Q: What does r²SCAN+rVV10 give for the (0 1 1̄) face of nitrosyl hexafluorophosphate (P1̄, #2)?
A: The surface energy is 0.17 J/m2.

Task: estimate the r²SCAN result for the (1 1 1) face of Hf₂O (Pnnm, #58).
Answer: surface energy 1.89 J/m2

Task: estimate the r²SCAN result for the (1 0 2) face of Mn₃Fe (Pmmm, #47).
Answer: surface energy 1.87 J/m2

Q: What does r²SCAN give for the (1 1 0) face of copper(I) orthovanadate (Pmn2₁, #31)?
A: The surface energy is 0.37 J/m2.

Task: estimate the r²SCAN result for the (1 0 0) face of B1 indium monophosphide.
Answer: surface energy 0.48 J/m2
Experiment gives InP (F-43m) a surface energy of 0.86 J/m² ((110) face, fracture surface energy).

Q: What does r²SCAN give for the (1 1 1) face of Sc₄Ga₄Ti₇GeNb₄Sb₄O₄₈ (Cm, #8)?
A: The surface energy is 1.28 J/m2.

Task: estimate the r²SCAN result for the (1 1 1) face of Li₁₀Au₃Zn₄GaAl₂As₁₀ (C2, #5).
Answer: surface energy 0.54 J/m2

Task: estimate the r²SCAN+rVV10 result for the (1 0 1) face of defect chalcopyrite zinc selenogallate (I4̄, #82).
Answer: surface energy 0.62 J/m2

Q: What does r²SCAN give for the (0 0 1) face of CuGaAl₄Se₈ (P4̄2m, #111)?
A: The surface energy is 0.24 J/m2.

Q: What does r²SCAN+rVV10 give for the (01-12) surface of GeCl3 (R-3c) (remark: perhaps lowered by a distortion)?
A: The surface energy is 0.12 J/m2.

Task: estimate the r²SCAN+rVV10 result for the (100) surface of TiNb3Te3I5 (Cm).
Answer: surface energy 0.16 J/m2

Q: What does r²SCAN give for the (40-3) surface of MgGa4Al7Nb3O24 (Cm) (remark: may be polar)?
A: The surface energy is 1.25 J/m2.

Task: estimate the r²SCAN+rVV10 result for the (0001) face of Mg₂SnAs₂ (P3̄m1, #164).
Answer: surface energy 0.39 J/m2

Task: estimate the r²SCAN result for the (1 0 0) face of Lu₂MgO₄ (Fd3̄m, #227) (remark: may be polar).
Answer: surface energy 1.70 J/m2

Q: What does r²SCAN give for the (213̄0) face of ZnGa₃Al₂As₆ (P31m, #157)?
A: The surface energy is 0.72 J/m2.

Q: What does r²SCAN give for the (100) surface of Tm5Pb2Ge2 (Cmce)?
A: The surface energy is 1.01 J/m2.

Q: What does r²SCAN give for the (0 1 2) face of ThSnNSeI (Pmmn, #59) (remark: perhaps lowered by a distortion)?
A: The surface energy is 0.50 J/m2.

Task: estimate the r²SCAN+rVV10 result for the (101) surface of InTaN2 (I-42d).
Answer: surface energy 0.42 J/m2

Task: estimate the r²SCAN result for the (3 3 2) face of PbGe₃O₈ (Cmmm, #65).
Answer: surface energy 0.91 J/m2

Q: What does r²SCAN give for the (111) surface of Na7Ca2Pd (Cmcm)?
A: The surface energy is 0.34 J/m2.

Task: estimate the r²SCAN result for the (1 0 2) face of Li₂Ti₃Pd₂AuIn₃ (I4̄m2, #119) (remark: may be polar).
Answer: surface energy 1.58 J/m2

Q: What does r²SCAN give for the (0001) face of PtGa (P6/mmm, #191) (another cut)?
A: The surface energy is 1.12 J/m2.

Task: estimate the r²SCAN result for the (01-12) surface of LiLa2Mg3 (R-3m).
Answer: surface energy 0.85 J/m2

Task: estimate the r²SCAN result for the (1 0 3) face of SrZnBiH (P4/nmm, #129).
Answer: surface energy 0.54 J/m2